Relaxed structures from a DFT study of Ge on Si's site next to N on Si's site in Si (Fd-3m)

They can include metastable forms and reference structures, such as a clean host or a free molecule. Learned potentials proposed many of the starting structures, and made any amorphous part.

A periodic cell (GeNSi214, charge -1), relaxed in HSE06:
216
Lattice="16.3327 0 0 0 0 16.3327 0 -16.3327 0" pbc="T T T"
Si 0.68 -15.657 0.679
Si 6.113 -15.661 0.682
Si 11.562 -15.653 0.696
Si 3.396 -12.942 0.678
Si 8.844 -12.933 0.684
Si 14.292 -12.923 0.696
Si 0.684 -10.198 0.69
Si 6.124 -10.213 0.675
Si 11.572 -10.205 0.684
Si 3.405 -7.491 0.659
Si 8.852 -7.486 0.675
Si 14.3 -7.474 0.682
Si 0.684 -4.762 0.67
Si 6.13 -4.767 0.659
Si 11.581 -4.757 0.678
Si 3.401 -2.045 0.67
Si 8.837 -2.045 0.69
Si 14.296 -2.041 0.679
Si 4.751 -14.301 2.05
Si 15.654 -14.298 2.049
Si 7.483 -11.573 2.045
Si 4.762 -8.855 2.033
Si 10.212 -8.844 2.045
Si 15.656 -8.839 2.049
Si 2.047 -6.134 2.022
Si 7.494 -6.123 2.033
Si 12.94 -6.112 2.05
Si 4.773 -3.408 2.022
Si 15.66 -3.403 2.04
Si 2.042 -0.688 2.04
Si 7.478 -0.685 2.049
Si 12.937 -0.683 2.049
Si 10.202 -14.291 2.055
Si 2.034 -11.598 2.057
Si 12.93 -11.563 2.055
Si 10.237 -3.395 2.057
Si 3.394 -15.668 3.419
Si 8.845 -15.661 3.414
Si 14.296 -15.657 3.411
Si 0.685 -12.98 3.448
Si 6.123 -12.943 3.404
Si 11.57 -12.931 3.414
Si 3.405 -10.229 3.398
Si 8.852 -10.213 3.403
Si 14.3 -10.206 3.414
Si 0.693 -7.485 3.404
Si 6.136 -7.497 3.392
Si 11.581 -7.484 3.404
Si 3.423 -4.784 3.371
Si 8.868 -4.767 3.397
Si 14.307 -4.755 3.419
Si 0.692 -2.053 3.407
Si 6.123 -2.054 3.404
Si 11.619 -2.046 3.448
Si 4.778 -6.139 4.75
Si 2.073 -3.434 4.734
Si 2.023 -14.381 4.848
Si 7.478 -14.301 4.777
Si 12.934 -14.295 4.772
Si 4.757 -11.594 4.771
Si 10.209 -11.57 4.774
Si 15.653 -11.584 4.774
Si 2.047 -8.866 4.754
Si 7.494 -8.855 4.765
Si 12.94 -8.839 4.777
Si 10.233 -6.118 4.771
Si 15.669 -6.121 4.767
Si 7.505 -3.408 4.754
Si 13.02 -3.384 4.848
Si 4.76 -0.697 4.767
Si 10.223 -0.681 4.774
Si 15.659 -0.687 4.77
Si 6.109 -15.668 6.134
Si 11.59 -15.665 6.14
Si 3.39 -12.962 6.138
Si 14.304 -12.951 6.14
Si 8.849 -12.942 6.132
Si 0.684 -10.219 6.127
Si 6.13 -10.229 6.122
Si 11.581 -10.21 6.132
Si 3.423 -7.517 6.104
Si 8.868 -7.491 6.122
Si 14.307 -7.47 6.134
Si 0.722 -4.774 6.115
Si 6.156 -4.784 6.104
Si 11.601 -4.751 6.138
Si 3.413 -2.083 6.115
Si 8.858 -2.045 6.127
Si 0.669 -15.794 6.253
Si 14.433 -2.03 6.253
Si 4.679 -14.381 7.504
Si 10.218 -14.297 7.492
Si 15.631 -14.333 7.521
Si 2.034 -11.588 7.494
Si 7.47 -11.598 7.493
Si 12.936 -11.579 7.492
Si 4.773 -8.866 7.481
Si 10.237 -8.832 7.493
Si 15.66 -8.848 7.486
Si 2.073 -6.155 7.454
Si 7.505 -6.134 7.481
Si 13.02 -6.04 7.504
Si 4.794 -3.434 7.454
Si 10.227 -3.395 7.494
Si 7.487 -0.688 7.486
Si 12.972 -0.66 7.521
Si 16.021 -3.279 7.61
Si 1.918 -1.049 7.61
N 1.152 -2.513 8.376
Si 8.849 -15.657 8.848
Si 6.079 -12.98 8.843
Si 3.4 -10.219 8.843
Si 8.837 -10.198 8.843
Si 14.296 -10.21 8.848
Si 0.692 -7.481 8.836
Si 6.123 -7.485 8.834
Si 11.619 -7.44 8.843
Si 3.413 -4.774 8.805
Si 8.858 -4.762 8.843
Si 6.12 -2.053 8.836
Si 3.274 -15.794 8.859
Si 14.276 -15.637 8.929
Si 0.674 -12.956 8.853
Si 11.551 -12.912 8.86
Si 14.433 -4.635 8.859
Si 11.595 -2.035 8.853
Si 1.918 -3.279 9.839
Ge 15.742 -0.77 10.118
Si 2.007 -14.333 10.229
Si 7.478 -14.298 10.206
Si 12.903 -14.264 10.224
Si 4.754 -11.584 10.207
Si 10.191 -11.552 10.211
Si 15.65 -11.578 10.21
Si 2.042 -8.848 10.2
Si 7.478 -8.839 10.204
Si 12.937 -8.84 10.206
Si 4.76 -6.121 10.191
Si 10.223 -6.115 10.207
Si 15.659 -6.119 10.201
Si 7.487 -3.403 10.2
Si 12.972 -3.368 10.229
Si 4.757 -0.687 10.201
Si 10.217 -0.679 10.21
Si 0.669 -4.635 11.427
Si 3.274 -2.03 11.427
Si 6.116 -15.657 11.564
Si 0.598 -15.637 11.584
Si 11.556 -15.638 11.583
Si 3.387 -12.951 11.556
Si 8.832 -12.923 11.568
Si 14.277 -12.917 11.583
Si 0.68 -10.21 11.564
Si 6.113 -10.206 11.56
Si 11.562 -10.193 11.568
Si 3.394 -7.47 11.553
Si 8.845 -7.474 11.56
Si 14.296 -7.477 11.564
Si 6.108 -4.755 11.553
Si 11.59 -4.749 11.556
Si 8.849 -2.041 11.564
Si 14.276 -1.959 11.584
Si 2.023 -6.041 12.84
Si 4.679 -3.384 12.84
Si 4.755 -14.295 12.926
Si 10.19 -14.284 12.938
Si 2.035 -11.579 12.924
Si 7.473 -11.563 12.93
Si 12.923 -11.551 12.937
Si 4.751 -8.839 12.92
Si 10.202 -8.834 12.93
Si 15.654 -8.84 12.923
Si 7.478 -6.112 12.92
Si 12.934 -6.116 12.926
Si 10.218 -3.396 12.924
Si 15.631 -3.368 12.888
Si 2.007 -0.66 12.888
Si 7.478 -0.683 12.923
Si 15.636 -14.264 12.957
Si 12.903 -0.665 12.957
Si 0.685 -7.44 14.241
Si 6.079 -2.046 14.241
Si 3.387 -15.665 14.27
Si 8.832 -15.653 14.298
Si 14.277 -15.638 14.304
Si 0.668 -12.912 14.309
Si 6.114 -12.931 14.29
Si 11.563 -12.925 14.297
Si 3.396 -10.21 14.279
Si 8.844 -10.205 14.289
Si 14.292 -10.193 14.298
Si 6.123 -7.484 14.279
Si 11.57 -7.475 14.29
Si 3.389 -4.751 14.259
Si 8.849 -4.757 14.279
Si 14.304 -4.749 14.27
Si 0.674 -2.035 14.265
Si 11.551 -2.029 14.309
Si 2.035 -14.297 15.642
Si 2.034 -8.832 15.623
Si 7.483 -8.844 15.648
Si 4.757 -6.118 15.627
Si 15.653 -6.115 15.637
Si 2.034 -3.395 15.633
Si 7.47 -3.395 15.623
Si 12.936 -3.396 15.642
Si 4.754 -0.681 15.637
Si 15.65 -0.679 15.644
Si 7.473 -14.291 15.658
Si 12.923 -14.284 15.67
Si 4.753 -11.57 15.651
Si 10.203 -11.565 15.657
Si 15.649 -11.552 15.67
Si 12.93 -8.834 15.658
Si 10.209 -6.114 15.651
Si 10.191 -0.678 15.67

A periodic cell (GeNSi214, charge +1), relaxed in HSE06:
216
Lattice="16.3327 0 0 0 0 16.3327 0 -16.3327 0" pbc="T T T"
Si 0.68 -15.653 0.68
Si 6.122 -15.654 0.683
Si 11.57 -15.654 0.675
Si 3.399 -12.932 0.685
Si 8.846 -12.93 0.68
Si 14.293 -12.931 0.675
Si 0.679 -10.211 0.684
Si 6.125 -10.208 0.681
Si 11.569 -10.207 0.68
Si 3.4 -7.486 0.682
Si 8.848 -7.486 0.681
Si 14.293 -7.483 0.683
Si 0.679 -4.762 0.682
Si 6.125 -4.761 0.682
Si 11.571 -4.76 0.685
Si 3.401 -2.04 0.682
Si 8.85 -2.04 0.684
Si 14.292 -2.041 0.68
Si 4.758 -14.296 2.049
Si 10.206 -14.293 2.039
Si 15.652 -14.291 2.041
Si 7.485 -11.57 2.043
Si 12.932 -11.566 2.039
Si 4.762 -8.85 2.042
Si 10.209 -8.846 2.043
Si 2.04 -6.122 2.044
Si 7.489 -6.123 2.042
Si 12.935 -6.119 2.049
Si 4.761 -3.401 2.044
Si 15.653 -3.399 2.044
Si 2.038 -0.681 2.044
Si 12.93 -0.68 2.041
Si 2.037 -11.584 2.057
Si 15.656 -8.83 2.057
Si 10.223 -3.398 2.057
Si 7.469 -0.684 2.057
Si 3.394 -15.659 3.415
Si 8.842 -15.654 3.403
Si 14.284 -15.645 3.395
Si 0.677 -12.959 3.431
Si 6.122 -12.932 3.404
Si 11.565 -12.926 3.399
Si 3.399 -10.213 3.404
Si 8.846 -10.207 3.403
Si 14.293 -10.203 3.403
Si 0.68 -7.451 3.436
Si 6.127 -7.488 3.401
Si 11.571 -7.483 3.404
Si 3.405 -4.766 3.4
Si 8.852 -4.76 3.404
Si 14.298 -4.755 3.415
Si 0.678 -2.039 3.406
Si 6.09 -2.041 3.436
Si 11.598 -2.038 3.431
Si 2.037 -14.339 4.811
Si 7.477 -14.296 4.768
Si 12.925 -14.286 4.758
Si 4.758 -11.577 4.769
Si 10.205 -11.566 4.765
Si 15.652 -11.568 4.764
Si 2.039 -8.848 4.762
Si 7.487 -8.848 4.766
Si 12.935 -8.838 4.768
Si 4.766 -6.127 4.759
Si 10.216 -6.119 4.769
Si 15.656 -6.065 4.822
Si 2.044 -3.405 4.759
Si 7.487 -3.4 4.762
Si 12.978 -3.398 4.811
Si 4.704 -0.684 4.822
Si 10.207 -0.68 4.764
Si 15.643 -0.671 4.755
Si 6.11 -15.66 6.133
Si 11.562 -15.645 6.117
Si 3.394 -12.943 6.132
Si 8.842 -12.931 6.127
Si 14.284 -12.923 6.117
Si 0.68 -10.208 6.126
Si 6.122 -10.211 6.127
Si 11.57 -10.203 6.127
Si 3.405 -7.492 6.114
Si 8.85 -7.483 6.127
Si 14.299 -7.471 6.133
Si 6.131 -4.766 6.114
Si 11.582 -4.755 6.132
Si 8.847 -2.041 6.125
Si 0.65 -15.715 6.188
Si 0.702 -4.673 6.207
Si 3.312 -2.063 6.207
Si 14.354 -2.011 6.188
Si 4.704 -14.349 7.489
Si 10.207 -14.291 7.485
Si 15.643 -14.283 7.477
Si 2.038 -11.571 7.486
Si 7.469 -11.584 7.489
Si 12.93 -11.568 7.485
Si 4.76 -8.846 7.486
Si 10.223 -8.83 7.489
Si 15.653 -8.845 7.487
Si 2.039 -6.136 7.47
Si 7.485 -6.121 7.486
Si 12.989 -6.065 7.489
Si 4.775 -3.399 7.47
Si 10.21 -3.399 7.486
Si 7.484 -0.681 7.487
Si 12.922 -0.671 7.476
Si 15.843 -3.168 7.677
Si 1.807 -0.872 7.677
Si 8.847 -15.653 8.846
Si 14.354 -15.715 8.816
Si 6.09 -12.964 8.846
Si 11.598 -12.959 8.844
Si 0.678 -12.934 8.844
Si 3.401 -10.21 8.846
Si 8.851 -10.211 8.845
Si 14.292 -10.208 8.846
Si 0.682 -7.485 8.848
Si 6.108 -7.469 8.843
Si 11.603 -7.451 8.846
Si 8.849 -4.762 8.845
Si 3.386 -4.747 8.786
N 0.612 -1.973 8.778
Si 6.124 -2.042 8.848
Si 11.573 -2.039 8.844
Si 3.312 -15.734 8.868
Si 14.373 -4.673 8.868
Si 15.843 -0.871 9.973
Ge 1.934 -3.295 10.101
Si 2.044 -14.287 10.21
Si 7.487 -14.289 10.205
Si 12.978 -14.339 10.203
Si 4.761 -11.572 10.206
Si 10.223 -11.584 10.203
Si 15.653 -11.571 10.204
Si 2.04 -8.849 10.206
Si 7.48 -8.841 10.206
Si 12.928 -8.848 10.205
Si 4.736 -6.097 10.216
Si 10.211 -6.122 10.206
Si 15.637 -6.136 10.205
Si 7.488 -3.401 10.206
Si 12.926 -3.405 10.21
Si 4.775 -0.665 10.205
Si 10.21 -0.681 10.204
Si 0.702 -15.734 11.478
Si 14.373 -2.063 11.478
Si 11.581 -15.659 11.56
Si 6.131 -15.641 11.571
Si 3.405 -12.928 11.571
Si 8.852 -12.932 11.565
Si 14.298 -12.943 11.56
Si 0.679 -10.21 11.567
Si 6.125 -10.209 11.566
Si 11.571 -10.213 11.565
Si 3.398 -7.485 11.564
Si 8.848 -7.486 11.566
Si 14.28 -7.492 11.571
Si 6.124 -4.759 11.564
Si 11.567 -4.766 11.571
Si 0.619 -4.747 11.552
Si 3.386 -1.981 11.552
Si 8.849 -2.04 11.567
Si 4.766 -14.287 12.932
Si 10.216 -14.296 12.925
Si 15.656 -14.349 12.87
Si 2.04 -11.572 12.927
Si 7.489 -11.57 12.928
Si 12.935 -11.577 12.925
Si 10.209 -8.85 12.928
Si 4.763 -8.847 12.929
Si 15.652 -8.846 12.926
Si 2.05 -6.097 12.902
Si 7.486 -6.124 12.929
Si 12.926 -6.127 12.932
Si 4.736 -3.41 12.902
Si 10.211 -3.401 12.927
Si 15.637 -3.4 12.941
Si 2.039 -0.665 12.941
Si 7.485 -0.681 12.926
Si 12.989 -0.684 12.87
Si 8.85 -15.654 14.288
Si 14.299 -15.66 14.276
Si 3.405 -15.641 14.297
Si 0.68 -12.964 14.257
Si 6.127 -12.928 14.293
Si 11.571 -12.932 14.288
Si 3.4 -10.209 14.291
Si 8.848 -10.208 14.291
Si 14.293 -10.211 14.288
Si 0.677 -7.469 14.274
Si 6.125 -7.486 14.291
Si 11.568 -7.488 14.293
Si 3.398 -4.759 14.29
Si 8.848 -4.761 14.291
Si 14.28 -4.766 14.297
Si 0.682 -2.042 14.29
Si 6.108 -2.038 14.274
Si 11.603 -2.041 14.257
Si 12.935 -14.296 15.643
Si 15.656 -11.584 15.635
Si 2.039 -8.841 15.646
Si 7.48 -3.4 15.646
Si 10.223 -0.684 15.635
Si 15.653 -0.681 15.65
Si 2.039 -14.289 15.653
Si 7.487 -14.294 15.653
Si 4.762 -11.57 15.655
Si 10.209 -11.57 15.651
Si 7.486 -8.847 15.652
Si 12.933 -8.848 15.653
Si 4.763 -6.124 15.652
Si 10.209 -6.123 15.655
Si 15.652 -6.121 15.651
Si 2.04 -3.401 15.654
Si 12.928 -3.4 15.653
Si 4.76 -0.681 15.651

A periodic cell (GeNSi214, charge +1), relaxed in HSE06:
216
Lattice="16.3327 0 0 0 0 16.3327 0 -16.3327 0" pbc="T T T"
Si 0.684 -15.656 0.68
Si 6.126 -15.658 0.683
Si 11.571 -15.657 0.679
Si 3.403 -12.935 0.681
Si 8.849 -12.932 0.678
Si 14.297 -12.932 0.679
Si 0.685 -10.206 0.681
Si 6.127 -10.21 0.677
Si 11.572 -10.209 0.678
Si 3.403 -7.487 0.673
Si 8.85 -7.488 0.677
Si 14.297 -7.486 0.683
Si 0.684 -4.765 0.678
Si 6.126 -4.764 0.673
Si 11.575 -4.763 0.681
Si 3.404 -2.044 0.678
Si 8.846 -2.045 0.681
Si 14.295 -2.045 0.68
Si 4.761 -14.298 2.046
Si 10.207 -14.295 2.039
Si 15.657 -14.295 2.042
Si 7.487 -11.572 2.04
Si 12.934 -11.568 2.039
Si 4.764 -8.851 2.036
Si 10.211 -8.848 2.04
Si 2.044 -6.126 2.038
Si 7.491 -6.125 2.036
Si 12.938 -6.121 2.046
Si 4.766 -3.405 2.038
Si 15.658 -3.404 2.041
Si 2.043 -0.686 2.041
Si 12.935 -0.684 2.042
Si 2.041 -11.588 2.054
Si 15.659 -8.834 2.054
Si 10.227 -3.401 2.054
Si 7.473 -0.687 2.054
Si 3.398 -15.663 3.412
Si 8.844 -15.658 3.401
Si 14.291 -15.651 3.398
Si 0.684 -12.966 3.434
Si 6.125 -12.935 3.402
Si 11.569 -12.929 3.398
Si 3.403 -10.215 3.401
Si 8.85 -10.21 3.4
Si 14.297 -10.205 3.401
Si 0.686 -7.459 3.428
Si 6.131 -7.492 3.396
Si 11.574 -7.486 3.402
Si 3.413 -4.773 3.393
Si 8.855 -4.764 3.401
Si 14.303 -4.758 3.412
Si 0.686 -2.046 3.404
Si 6.099 -2.047 3.428
Si 11.606 -2.044 3.434
Si 2.041 -14.352 4.819
Si 7.481 -14.298 4.766
Si 12.93 -14.291 4.756
Si 4.761 -11.58 4.766
Si 10.209 -11.57 4.764
Si 15.658 -11.569 4.759
Si 7.491 -8.851 4.763
Si 2.044 -8.85 4.761
Si 12.938 -8.841 4.766
Si 4.771 -6.132 4.756
Si 10.219 -6.122 4.766
Si 15.659 -6.079 4.808
Si 2.053 -3.414 4.752
Si 7.489 -3.405 4.761
Si 12.992 -3.401 4.819
Si 4.719 -0.687 4.808
Si 10.209 -0.685 4.759
Si 15.653 -0.68 4.757
Si 6.115 -15.663 6.129
Si 11.565 -15.652 6.111
Si 3.397 -12.947 6.13
Si 8.847 -12.935 6.124
Si 14.291 -12.925 6.111
Si 0.684 -10.21 6.123
Si 6.126 -10.215 6.124
Si 11.575 -10.207 6.124
Si 3.413 -7.495 6.115
Si 8.855 -7.487 6.124
Si 14.303 -7.475 6.129
Si 6.134 -4.773 6.115
Si 11.586 -4.757 6.13
Si 8.849 -2.044 6.123
Si 0.661 -15.745 6.204
Si 0.714 -4.702 6.185
Si 3.342 -2.074 6.185
Si 14.384 -2.022 6.204
Si 4.708 -14.352 7.486
Si 10.211 -14.297 7.483
Si 15.658 -14.282 7.468
Si 2.043 -11.573 7.484
Si 7.473 -11.588 7.487
Si 12.936 -11.572 7.483
Si 4.766 -8.85 7.483
Si 10.227 -8.834 7.487
Si 15.658 -8.847 7.484
Si 2.053 -6.135 7.474
Si 7.489 -6.127 7.483
Si 12.992 -6.068 7.486
Si 4.775 -3.414 7.474
Si 10.212 -3.404 7.484
Si 7.486 -0.686 7.484
Si 12.921 -0.685 7.468
Si 15.889 -3.214 7.674
Si 1.853 -0.917 7.674
Si 8.848 -15.656 8.843
Si 14.31 -15.671 8.783
Si 6.094 -12.966 8.844
Si 0.682 -12.933 8.845
Si 11.589 -12.949 8.841
Si 3.404 -10.21 8.843
Si 8.846 -10.206 8.842
Si 14.295 -10.208 8.843
Si 0.686 -7.484 8.842
Si 6.099 -7.459 8.841
Si 11.606 -7.454 8.844
Si 8.849 -4.765 8.843
Si 3.342 -4.702 8.813
N 0.752 -2.112 8.775
Si 6.123 -2.046 8.842
Si 11.573 -2.043 8.845
Si 3.323 -15.745 8.866
Si 14.384 -4.684 8.866
Si 1.853 -3.214 9.971
Ge 15.762 -0.79 10.097
Si 2.059 -14.282 10.202
Si 7.485 -14.295 10.203
Si 12.961 -14.321 10.213
Si 4.768 -11.569 10.202
Si 10.217 -11.577 10.203
Si 15.656 -11.569 10.203
Si 2.043 -8.847 10.202
Si 7.473 -8.834 10.201
Si 12.935 -8.846 10.203
Si 4.719 -6.079 10.201
Si 10.209 -6.128 10.202
Si 15.653 -6.131 10.207
Si 7.486 -3.404 10.202
Si 12.921 -3.42 10.202
Si 4.771 -0.68 10.207
Si 10.208 -0.684 10.203
Si 0.744 -15.671 11.549
Si 0.661 -4.684 11.476
Si 14.31 -2.105 11.549
Si 3.323 -2.022 11.476
Si 6.13 -15.651 11.569
Si 11.573 -15.659 11.562
Si 3.416 -12.925 11.569
Si 8.848 -12.932 11.563
Si 14.298 -12.933 11.562
Si 0.684 -10.208 11.564
Si 6.126 -10.205 11.563
Si 11.571 -10.209 11.563
Si 3.398 -7.475 11.557
Si 8.844 -7.486 11.563
Si 14.291 -7.49 11.569
Si 6.115 -4.758 11.557
Si 11.565 -4.777 11.569
Si 8.848 -2.045 11.564
Si 4.771 -14.291 12.929
Si 10.21 -14.294 12.926
Si 15.647 -14.321 12.899
Si 2.044 -11.572 12.924
Si 7.488 -11.568 12.926
Si 12.934 -11.571 12.926
Si 4.761 -8.841 12.922
Si 10.207 -8.848 12.926
Si 15.657 -8.846 12.925
Si 2.041 -6.068 12.868
Si 7.481 -6.121 12.922
Si 12.93 -6.131 12.929
Si 4.708 -3.401 12.868
Si 10.211 -3.404 12.924
Si 15.658 -3.42 12.939
Si 2.059 -0.685 12.939
Si 7.485 -0.684 12.925
Si 12.961 -0.675 12.899
Si 3.416 -15.652 14.295
Si 8.848 -15.657 14.289
Si 14.298 -15.659 14.287
Si 0.687 -12.949 14.271
Si 6.129 -12.929 14.291
Si 11.572 -12.932 14.288
Si 3.403 -10.207 14.285
Si 8.849 -10.209 14.288
Si 14.297 -10.209 14.288
Si 0.684 -7.454 14.254
Si 6.125 -7.486 14.286
Si 11.569 -7.489 14.291
Si 3.397 -4.757 14.274
Si 8.847 -4.763 14.285
Si 14.291 -4.777 14.295
Si 0.682 -2.043 14.287
Si 6.094 -2.044 14.254
Si 11.589 -2.047 14.271
Si 2.044 -14.297 15.649
Si 12.934 -14.294 15.649
Si 10.21 -11.57 15.65
Si 15.657 -11.577 15.643
Si 2.041 -8.834 15.633
Si 7.487 -8.848 15.648
Si 4.761 -6.122 15.641
Si 2.043 -3.404 15.647
Si 7.473 -3.401 15.633
Si 12.936 -3.404 15.649
Si 10.217 -0.685 15.643
Si 7.488 -14.295 15.653
Si 4.763 -11.57 15.651
Si 12.934 -8.848 15.653
Si 10.209 -6.124 15.651
Si 15.658 -6.128 15.651
Si 4.768 -0.685 15.651
Si 15.656 -0.684 15.651
